Computed values

crystal & symmetry & case & method & remark & result \\
\hline
LiInSnP2S & Pca21 & gap: HSE06, wavelength: 589, thickness: 500 & r²SCAN with independent particles and HSE06's gap, at 589 nm & - & refractive index at 589 nm (for photon energies below the direct gap) 3.06; Δn at 589 nm (for hν < direct Eg) 0.064 \\
ilmenite-type NiMnO3 & R-3 & - & r²SCAN+U & - & shear elastic modulus 109 GPa; modulus of elasticity in tension 277 GPa \\
Na2BaMgI6 & Pc & - & DFT (r2SCAN) & - & shear elastic modulus 8 GPa; modulus of elasticity in tension 21 GPa \\
CuHfO₅V & P3̄m1 & - & DFT (r2SCAN) & - & V/N 16.9 Å³ per atom \\
Cu₂O₃Ru & P1̄ & - & DFT (r2SCAN) & the magnetic order is undecided & magnetic moment per atom 0.17 Bohr magnetons per atom \\
CaZn2CoTe4 & R-3m & - & DFT (r2SCAN) & the magnetic order is undecided & maximum atomic magnetic moment μ_max 1.21 μ_B; μ0M 0.00 T; magnitude of the spin polarization at the Fermi level 0.00 %; energy by which FM order is favored over the best competing order -1 meV per magnetic atom \\
Ba₃NiTe₄ & I4̄m2 & - & DFT (r2SCAN) & - & magnetic moment per atom 0.00 Bohr magnetons per atom \\
ordered Ba₀.₅Sr₀.₅PbSn & P2/m & - & HSE06 with spin-orbit coupling & - & HSE06 band gap including spin–orbit coupling 0.00 eV; E_inv (HSE06, negative for inverted bands) -1.72 eV \\
Ga₂S₅Si & R3̄m & - & r²SCAN+rVV10 & - & magnetic moment per atom 0.00 Bohr magnetons per atom \\
AgAlO₃Zn & Cm & - & DFT (r2SCAN) & - & magnetic moment per atom 0.00 Bohr magnetons per atom \\
BeCr₂NiO₅ & Pbam & - & DFT (r2SCAN) & - & magnetic moment per atom 0.00 Bohr magnetons per atom \\
Fe₂MgO₆Ru & R3 & - & DFT (r2SCAN) & - & V/N 10.2 Å³ per atom \\